[HSE06] zinc(II) oxide (ZnO), (N_O–H_i) defect complex, lowest-energy structure taken separately for each charge (remark: not checked against measurements): relaxation volume in charge state 0 = 3.0 Å3, formation energy sensitivity to equibiaxial tensile strain in the (001) plane for the defect with charge 0, ∂E_form/∂ε = -3 meV/%, strain sensitivity of the defect formation energy under [100] uniaxial tensile stress, signed minimum over orientations (q = 0) = -28 meV/%, maximum ∂E_form/∂ε over orientations, uniaxial tension along [100] with lateral relaxation, charge state 0 = 13 meV/%
[r2SCAN ΔSCF] β-silicon nitride, (O_N–P_Si) defect complex, charge 0, on the N site with 3 Si at 1.73 Å, atom: P with 3 N at 1.73 to 1.77 Å, part of the defect (remark: such values missed their lab check, which had only other elements): P 2p core-level binding energy shift relative to substitutional P on the Si site in charge state +1 = -2.94 eV, P 2p initial-state CLS vs. P_Si (q = +1) = -2.89 eV, final-state component of the P 2p CLS (vs. P_Si with q = +1) = -0.05 eV
[rev-vdW-DF2//r2SCAN+rVV10] partially Br-substituted Si(100)-(2×1):H (one H per dimer atom, 3.4 H nm⁻² exchanged for Br), removal of one surface atom as SiBr(g), 1.18 nm² slab cell (remark: not checked against measurements; an upper bound): energy required for removal at the least strongly held site found, any ligands being taken from the surface = 5.92 eV
[DD-PBE0] interstitial H in amorphous In-Ga-Zn oxide (In:Ga:Zn = 3:2:1) (remark: a learned potential made the glass; not checked against measurements; some of its traps are shallow in r2SCAN, and may ionise in a larger cell): inter-site SD of the energy change on going from the hydride to a hydroxyl beside two trapped electrons at net charge -1 = 0.46 eV
[LAK on r2SCAN geometries] low-density amorphous structure of InGaZnO4 at 5.53 grams per cubic centimetre, Zn atom (bonded to 4 O; to 5 O without the defect; 2.86 Å from the defect) at interstitial H (charge -1; as H on metal; nearest metals Zn at 1.7 Å, In at 1.9 Å, Zn at 2.9 Å, In at 2.9 Å and In at 3.4 Å) (remark: such values missed their lab check; a learned potential made the glass; usually not the lowest form at this charge): ⁶⁷Zn quadrupolar coupling constant C_Q = -17.0 MHz
[HSE06 on r2SCAN geometries] amorphous multicomponent oxide with In, Ga and Zn cations in a mole ratio of 2:1:3, In atom (bonded to 5 O; 3.07 Å from the defect) at interstitial H (charge -1; as a hydroxyl; nearest metals In at 2.5 Å, Zn at 2.7 Å, In at 2.8 Å, In at 2.8 Å and In at 3.1 Å) (remark: such values missed their lab check, which had only other elements; a learned potential made the glass; it may ionize in a larger cell; metals trap two of the electrons, and in HSE06 such forms are almost never as stable as charge +1; includes a lasting rearrangement of the glass; the sign means little, as η is near 1): ¹¹⁵In quadrupolar coupling constant C_Q = -290 MHz
[B2GP-PLYP-D3(BJ)//ωB97X-D3(BJ)] the gas-phase ion-pair formation e⁻ + Ni(CO)3(py) → Ni(CO)2(py)⁻ + CO⁺ + e⁻, py: pyridine (remark: not checked against measurements): thermochemical onset at 0 K = 14.98 eV
[LAK + Boltzmann transport with a constant mean free path] GePtSr (P2_13), r2SCAN-relaxed structure (remark: the same calculation in r2SCAN missed its lab check): apparent charge-carrier density from the modulus of the mean Hall constant at 295 K = 0.539 ×10²² cm⁻³, ratio of Hall mobility to mean free path (in nm) at 295 K = 2.78 cm2/V·s